formula, space group, system, functional, remark, result, measured
orthorhombic Ga₂GeO₅, "Imm2, no. 44", -, r2SCAN meta-GGA, -, formation energy from the elements -1.9 eV atom⁻¹, -
monoclinic ordered IrGe₀.₂₅Si₀.₇₅, "Pm, no. 6", -, r2SCAN meta-GGA, -, formation energy from the elements -0.6 eV atom⁻¹, -
hexagonal ordered Hf₀.₅Zr₀.₅, "P6̄m2, no. 187", (112̄0) surface, r2SCAN meta-GGA, -, electron work function 3.1 eV, -
monoclinic Bi₂TlSbTe₂I₆, "C2, no. 5", (021) surface, r2SCAN+rVV10, -, γ_surf 0.3 J/m², -
Ca6Ta7N14, R-3, -, r2SCAN meta-GGA, -, D_calc 8.48 g/cm^3; formation energy ΔE_cp relative to the most competing phases 12 meV per atom; cohesive energy (E_coh) 6.43 eV atom⁻¹; N(E_F) 0.27 per eV per atom, -
tetragonal iron aluminum nitride (FeAl₂N₃), "I4̄m2, no. 119", temperature: 300, Boltzmann equation in r2SCAN, -, "average frequency-normalised phonon linewidth at 300 K (Boltzmann transport, r2SCAN) 0.28 %; proportion of κ_L due to wave-like phonon tunnelling at 300 K (Boltzmann equation, r2SCAN) 0.05 %", -
monoclinic MnBF₅, "C2/c, no. 15", -, r2SCAN+U, -, net magnetic moment μ 0.0 μB per atom, -
tetragonal Ga₂ZnSiN₄, "I4̄2m, no. 121", -, r2SCAN meta-GGA, -, formation energy from the elements -0.8 eV atom⁻¹, -
rhombohedral zinc beryllium selenide (ZnBe₄Se₅), "R3m, no. 160", -, r2SCAN meta-GGA, -, formation energy from the elements -0.9 eV atom⁻¹, -
orthorhombic Sc-Cu-Au compound ScCuAu, "Cmcm, no. 63", -, r2SCAN meta-GGA, -, electrical resistivity of a square nanowire 8 nm wide at 300 K (r2SCAN) 19.9 μΩ·cm, -
trigonal Mn₂AgLaSr₃O₉, "P3, no. 143", -, r2SCAN+U, -, calculated band gap E_g 2.1 eV, -
monoclinic Sr-Bi compound SrBi₃, "C2/m, no. 12", start: HSE06, G₀W₀@HSE06 with spin-orbit coupling, -, "classification margin from one-shot GW 0.01 eV; E_inv (G0W0, negative for inverted bands) -1.10 eV", -
hexagonal Rh-In-Bi compound Rh₃InBi₂, "P6̄, no. 174", -, rev-vdW-DF2, -, volume 21 Å³/atom, -
orthorhombic WO₃, "Pbcn, no. 60", -, HSE06 hybrid DFT, -, calculated band gap E_g 2.7 eV, "WO3 (phase not stated): band gap 2.8 eV (indirect, approximate)"
tetragonal gallium bismuth antimonide (Ga₄Bi₃Sb), "I4̄2m, no. 121", -, "r2SCAN, with independent particles", -, "optical constant k of the film at 365 nm 2.74; n (film, λ = 365 nm) 3.92", -
trigonal tungsten sulfide (W₂S₇), "P3m1, no. 156", -, HSE06+D3, -, calculated band gap E_g 1.8 eV, -
Zr3SnO8, Pmmm, -, "a calculation of effective masses (r2SCAN on HSE06's structure, without spin-orbit coupling)", -, VB1–VB2 splitting at the VBM 0.60 eV, -
rhombohedral calcium lanthanum cerium nitride (Ca₃La₇Ce₃N₁₃), "R3, no. 146", -, r2SCAN meta-GGA, -, volume 17 Å³/atom, -
KMgBr3, R-3, -, r2SCAN+rVV10, -, bulk elastic modulus 24 GPa, -
trigonal Al₃LiSiAs₂, "P3m1, no. 156", carriers: holes, "a thermal average over PBEsol's bands (fitted to HSE06's, with spin-orbit coupling)", -, hole conductivity effective mass (HSE06 bands) 0.433 m0, -
tetragonal strontium bismuth tantalum oxide (SrBi₂Ta₂O₉), "I4/mmm, no. 139", -, "G₀W₀@r2SCAN, with spin-orbit coupling where it matters, at 300 K", -, "m*_DOS (electrons, G0W0) 1.15 m0", -
trigonal BiSnAl₃KSb₃, "P3m1, no. 156", -, r2SCAN meta-GGA, -, calculated band gap E_g 0.6 eV, -
Ti3Co2Cd, Fd-3m, -, r2SCAN meta-GGA, -, formation energy from the elements 0.0 eV atom⁻¹, -
tetragonal thorium nickel silicide (ThNi₂Si₂), "I4/mmm, no. 139", "(102) surface, NSP calculation", DFT (PBEsol), -, γ_surf 1.9 J/m², -
zincblende Ge₀.₅Si₀.₅, -, -, HSE06 hybrid DFT, -, calculated band gap E_g 1.1 eV, "Ge0.5Si0.5 (alloy, amorphous): optical gap 1.43 eV (film, hydrogenated a-Si,Ge:H, about 50 at.% Ge, magnetron sputtered, Tauc plot)"
(SF3)(BF4), P31, (10-10) surface, r2SCAN+rVV10, perhaps lowered by a distortion, γ_surf 0.2 J/m², -
tetragonal ordered In₀.₅Ga₀.₅N, "I4̄2d, no. 122", -, r2SCAN+rVV10, -, bulk elastic modulus 170 GPa, -
wurtzite MgS, P63mc, "temperature: 300, grain: 20", "Boltzmann equation in PET-MAD, on a structure that the potential relaxed and DFT didn't", -, "orientationally averaged κ_ph at T = 300 K from the BTE with MLIP force constants 40.33 W/m·K; κ_ph at 300 K along the most thermally conductive direction, from the BTE using a machine learning potential (MLP) 42.05 W/m·K; lowest principal lattice thermal conductivity (LTC) at 300 K from a phonon BTE calculation with a machine learning potential (MLP) 39.46 W/m·K; MLIP-based Boltzmann-transport lattice thermal conductivity anisotropy (highest/lowest direction) at 300 K 1.07; isotropic average of κ_l at 300 K in the absence of isotopic disorder (MLFF-based Boltzmann transport calculation) 42.74 W/m·K; phonon ⟨Γ/ω⟩ at 300 K (MLIP, BTE) 0.62 %", -
rhombohedral zinc beryllium oxide (ZnBe₁₅O₁₆), "R3m, no. 160", temperature: 300, r2SCAN meta-GGA, -, "average LTC at 300 K excluding isotope scattering, from r2SCAN Boltzmann transport calculations 142.23 W/m·K; four-phonon scattering rate of heat-carrying phonons normalized to their total rate at 300 K (Boltzmann equation, r2SCAN functional) 4.3 %; thermal-conductivity-weighted median phonon mean free path at 300 K from r2SCAN BTE calculations 63.0 nm", -
KZn2ScO4, R-3m, -, r2SCAN meta-GGA, -, G-modulus 59 GPa; Young's modulus 152 GPa, -
hexagonal aluminum tantalum nitride (AlTaN₂), "P6₃/mmc, no. 194", -, HSE06 hybrid DFT, -, calculated direct gap E_g^dir 2.20 eV, -
rhombohedral titanium tin fluoride (TiSnF₆), "R3̄, no. 148", -, r2SCAN meta-GGA, -, r2SCAN high-frequency relative permittivity 3.07, -